Simulation summary

r²SCAN0 run on orthorhombic CaSnO3 finished: elastic constant C33 = 290 GPa, elastic constant C44 = 89.2 GPa, elastic constant C66 = 108 GPa